When the (010) face of thallium indium titanium fluoride TlInTiF₆ in No. 8 (film 12.1 angstroms in thickness) is calculated with HISS, the calculated min. direct gap is 3.904 eV.

We ran PBEsol+D3(BJ) on the (100) face of rubidium sodium selenide RbNaSe in No. 129 (film 7.2 angstroms in thickness) and found that its calculated min. direct gap is 1.560 eV.

When RaCa2As2 in P-3m1 is calculated with HISS+SOC, the calculated min. direct gap is 2.440 eV.

We ran HSE on the (010) face of sodium calcium bismuth hydride NaCa₃Bi₂H in No. 71 (film 9.4 angstroms in thickness) and found that its calculated min. direct gap is 0.952 eV.

We ran HISS on B₄PAsSb₂(112̄0) in No. 160 (film 7.0 angstroms in thickness) and found that its calculated min. direct gap is 1.736 eV.

When the (100) surface of CsKS in P4/nmm (7.6 Å film) is calculated with HSEsol, the calculated min. direct gap is 2.292 eV.

We ran r²SCAN on a sheet of PbZnTe2 in P3m1 (1 layer) and found that its calculated min. direct gap is 1.853 eV.

We ran HISS on an isolated sheet of ThOHCl in No. 166 (1-layer) and found that its calculated min. direct gap is 6.315 eV and its reciprocal of the direction-averaged inverse hole effective mass is 1.213 m0.

When AcOH(101̄0) in No. 166 (film 6.0 angstroms in thickness) is calculated with HSE, the calculated min. direct gap is 2.505 eV.

We ran HSEsol+SOC on BaSiF₆(112̄0) in No. 166 (film 7.2 angstroms in thickness) and found that its calculated min. direct gap is 9.227 eV.

When SnGeBi₂Se₅(010) in No. 8 (film 11.6 angstroms in thickness) is calculated with HSE, the calculated min. direct gap is 1.533 eV.

When Pb₄SSe₂Te(112̄0) in No. 160 (film 10.8 angstroms in thickness) is calculated with HSE, the calculated min. direct gap is 1.353 eV.

We ran HISS on the strontium tantalum oxide SrTa₂O₆ in No. 162 and found that its calculated min. direct gap is 6.925 eV. When SrTa2O6 (orthorhombic, Pnma) is measured, the band gap is 4.4 eV.

When pyroxene ZnCaGe₂O₆(001) (film 5.2 angstroms in thickness) is calculated with DFT-LDA, the calculated min. direct gap is 2.139 eV.

When the (100) surface of Rb2UO4 in I4/mmm (10.8 Å film) is calculated with r²SCAN, the calculated min. direct gap is 1.017 eV.

When a (010)-oriented film of beryllium zinc sulfide BeZnS₂ (~7 Å thick ({110} of the parent cubic lattice)) is calculated with r²SCAN, the calculated min. direct gap is 3.900 eV.